Computed values

We ran r2SCAN+rVV10 on PbPdCl4 in I-4m2 and found that its calculated E_g^dir (with SOC) is 1.62 eV.
When AuCl in P4_2/ncm is calculated with r2SCAN+rVV10, the calculated E_g^dir (with SOC) is 2.03 eV.
When C12H10Br2Te in I4_1 is calculated with r2SCAN+rVV10, the calculated E_g^dir (with SOC) is 3.02 eV.
When Sn7Cu4S16 in R3m is calculated with r²SCAN, the calculated E_g^dir (with SOC) is 0.28 eV. Measurements on Sn7Cu4S16 (trigonal, R-3m) find a band gap of 0.8 eV.
When BiTl2P2S7 in C2/c is calculated with r2SCAN+rVV10, the calculated E_g^dir (with SOC) is 1.86 eV.
We ran r2SCAN+rVV10 on HgCs2Te in Fm-3m and found that its calculated E_g^dir (with SOC) is 1.98 eV.
We ran r²SCAN on HfHgGeO5 in C2/c and found that its calculated E_g^dir (with SOC) is 2.47 eV.
We ran r2SCAN+rVV10 on YCuSnTe3 in Cmcm and found that its calculated E_g^dir (with SOC) is 0.95 eV.
When Be2HgTl2F8 in R-3m is calculated with r2SCAN+rVV10, the calculated E_g^dir (with SOC) is 3.17 eV.
When NaTlYCl5 in C2/c is calculated with r2SCAN+rVV10, the calculated E_g^dir (with SOC) is 4.49 eV.
When HfIn2F6 in P-3m1 is calculated with r²SCAN, the calculated E_g^dir (with SOC) is 2.30 eV.
When OsSbSe in P2_1/c is calculated with r²SCAN, the calculated E_g^dir (with SOC) is 1.31 eV.
When Sr2CaSnSe4 in P2/m is calculated with r2SCAN+rVV10, the calculated E_g^dir (with SOC) is 2.06 eV.
We ran r²SCAN on Rb3Sr2BiO6 in C2/m and found that its calculated E_g^dir (with SOC) is 2.08 eV.
When MgSrSbI in R-3m is calculated with r2SCAN+rVV10, the calculated E_g^dir (with SOC) is 2.21 eV.
We ran r2SCAN+rVV10 on GaIn2YI6 in R3 and found that its calculated E_g^dir (with SOC) is 2.59 eV.
When TaSrO2N in Cc is calculated with r²SCAN, the calculated E_g^dir (with SOC) is 1.60 eV. When TaSrO2N (perovskite, I4/mcm) is measured, the optical gap is 2.2 eV (diffuse reflectance).
We ran r2SCAN+rVV10 on SnAgCs2Br5 in Cmc2_1 and found that its calculated E_g^dir (with SOC) is 2.48 eV.
We ran r2SCAN+rVV10 on ZrTl2Br4Cl2 in C2/m and found that its calculated E_g^dir (with SOC) is 3.00 eV.
We ran r²SCAN on WLiCsO4 in Cc and found that its calculated E_g^dir (with SOC) is 5.33 eV.
When Tl2CN2 in P-1 is calculated with r2SCAN+rVV10, the calculated E_g^dir (with SOC) is 1.98 eV.
When PaS2O8I in P-3m1 is calculated with r²SCAN, the calculated E_g^dir (with SOC) is 0.73 eV.
When C13H6Br2ClN2O3Re in P-1 is calculated with r2SCAN+rVV10, the calculated E_g^dir (with SOC) is 2.08 eV.
We ran r2SCAN+rVV10 on Bi2Rb2CsBr9 in P-3m1 and found that its calculated E_g^dir (with SOC) is 2.04 eV.
When InCaTl2Br5 in Cmc2_1 is calculated with r2SCAN+rVV10, the calculated E_g^dir (with SOC) is 2.12 eV.
When BiSr2Cs2Sb in P4mm is calculated with r2SCAN+rVV10, the calculated E_g^dir (with SOC) is 1.18 eV.
When AuBiOTe in P4/nmm is calculated with r²SCAN, the calculated E_g^dir (with SOC) is 0.16 eV.
When InBiK2Br6 in R3 is calculated with r2SCAN+rVV10, the calculated E_g^dir (with SOC) is 0.87 eV.
When Cs2RbBiF6 in Fm-3m is calculated with r²SCAN, the calculated E_g^dir (with SOC) is 4.48 eV.
We ran r2SCAN+rVV10 on YbBr2 in Pbca and found that its calculated E_g^dir (with SOC) is 0.57 eV.
We ran r2SCAN+rVV10 on Ca2SnGeSe4 in P2/m and found that its calculated E_g^dir (with SOC) is 1.15 eV.
We ran r2SCAN+rVV10 on C4H4IN3 in Cmce and found that its calculated E_g^dir (with SOC) is 2.68 eV.